Calculated properties

At the HSE level, neutral Sn on the Si site (Sn_{Si}) (site 5 of 12) in ordered Sn0.1875Ge0.0625Si0.75 (Cm, No. 8) (32 atoms per supercell, pure elements as reference) (remark: doubtful: it includes the strain energy of another functional's geometry) shows a formation energy of 0.70 eV.

At the MS-PBEl level, a neutral Sb vacancy (site 1 of 4) in Al3PSb2 (Pm) (48-atom cell, from the pure elements) (remark: doubtful: it includes the strain energy of another functional's geometry) shows a formation energy of 2.82 eV.

According to PET-OMat-S+D3(BJ) (machine-learned potential), a neutral Cs vacancy defect (v_{Cs}) in CsH (P-6m2, No. 187) (36-atom supercell, Cs-rich conditions) has a formation energy of 1.69 eV.

At the GGA-PBEsol level, a neutral O vacancy defect (Va_{O}) (next to 1 Ni and 2 Te) in NiTe2V2O10 (P-1, No. 2) (30 atoms per supercell, pure elements as reference) shows a formation energy of 2.76 eV.

At the HSE level, neutral Mg on the Pt site (Mg_{Pt}) in Mg2Pt6B (Fm-3m, No. 225) (36 atoms per supercell, pure elements as reference) (remark: doubtful: it includes the strain energy of another functional's geometry) shows a formation energy of -1.00 eV.

At the PET-OMat-S (machine-learned potential) level, neutral Al on the Mg site (Al_{Mg}) (site 2 of 2) in Mg3Pd12Al (P4/mmm, No. 123) (32 atoms per supercell, pure elements as reference) shows a formation energy of -0.53 eV.

At the r²SCAN level, neutral Ga on the Sc site (Ga_{Sc}) in ScGaAlN3 (Cmc21, No. 36) (24 atoms per supercell, pure elements as reference) shows a formation energy of 2.72 eV.

According to GGA-PBEsol, a neutral Cu vacancy in Au2CuZn4 (R-3m) (28-atom cell, from the pure elements) has a formation energy of 0.38 eV.

According to optB88-vdW, neutral Ba on the Sr site (Ba_{Sr}) in ordered Ba0.5Sr0.25Ca0.25 (F-43m, No. 216) (32 atoms per supercell, pure elements as reference) (remark: doubtful: it includes the strain energy of another functional's geometry) has a formation energy of -0.01 eV.

At the r²SCAN level, a neutral Fe-on-Ti antisite in TiFe4In (F-43m) (24-atom cell, from the pure elements) (remark: doubtful) shows a formation energy of 1.53 eV.

At the HSE level, neutral Pd on the Zr site (Pd_{Zr}) (next to 5 Ge, 6 Pd and 4 Zr) in ZrPdGe (P21/m, No. 11) (36 atoms per supercell, pure elements as reference) (remark: doubtful: it includes the strain energy of another functional's geometry) shows a formation energy of 2.17 eV.

According to HSE, a neutral Zn vacancy (site 2 of 2) in Hg3Zn2Se5 (Cm) (30-atom cell, from the pure elements) (remark: doubtful: it includes the strain energy of another functional's geometry) has a formation energy of 3.93 eV.

At the GGA-PBEsol level, a neutral O vacancy defect (v_{O}) (site 4 of 4) in α-NbO2 (I41/a, No. 88) (48-atom supercell, O-rich conditions) shows a formation energy of 5.79 eV.

At the r2SCAN+SOC level, a neutral Sn-on-Au antisite in AuCuNi3Sn2 (P1) (35-atom cell, from the pure elements) (remark: doubtful: it includes the strain energy of another functional's geometry) shows a formation energy of -0.27 eV.

According to PET-OMAD-S (machine-learned potential), neutral Ir on the Al site (Ir_{Al}) in Ir7Al (Fm-3m, No. 225) (32-atom supercell, Al-rich conditions) has a formation energy of 2.53 eV.

At the GGA-PBEsol level, a neutral O vacancy defect (v_{O}) (next to 2 Al and 2 Zr) in Al4ZrTiO10 (Amm2, No. 38) (48 atoms per supercell, pure elements as reference) shows a formation energy of 6.14 eV.

According to GGA-PBEsol, a neutral Hf vacancy defect (v_{Hf}) (site 3 of 3) in a sheet of Hf3ZrS2Se6 (36 atoms per supercell, pure elements as reference) has a formation energy of 5.99 eV.

According to PET-OMat-S (machine-learned potential), a neutral In vacancy (site 2 of 6) in In6AlSb7 (P1) (28-atom cell, from the pure elements) has a formation energy of 2.24 eV.

According to AM05, a neutral Sn-on-Ge antisite in SnGe2N4 (I-42d) (28-atom cell, from the pure elements) (remark: doubtful: it includes the strain energy of another functional's geometry) has a formation energy of 0.92 eV.

According to SevenNet-0 (machine-learned potential), neutral Sb on the Zr site (Sb_{Zr}) (14-fold site) in Zr6IrSb2 (P31m, No. 157) (27 atoms per supercell, pure elements as reference) has a formation energy of -0.15 eV.

At the GGA-PBEsol level, a neutral In self-interstitial (In_{i}) in Sc2RhIn8 (P4/mmm, No. 123) (33 atoms per supercell, pure elements as reference) shows a formation energy of 1.98 eV.

According to rev-vdW-DF2, a neutral Au vacancy defect (v_{Au}) (next to 1 F) in Au4FBr3 (Cmm2, No. 35) (32 atoms per supercell, pure elements as reference) (remark: doubtful: it includes the strain energy of another functional's geometry) has a formation energy of -0.27 eV.

According to GGA-PBEsol, a neutral N vacancy defect (v_{N}) in Ca3FeN3 (P63/m, No. 176) (28 atoms per supercell, pure elements as reference) has a formation energy of 2.59 eV.

At the vdW-DF level, a neutral Zr vacancy defect (v_{Zr}) (13-fold site) in Sc3ZrO (Cm, No. 8) (30 atoms per supercell, pure elements as reference) (remark: doubtful: it includes the strain energy of another functional's geometry) shows a formation energy of 1.77 eV.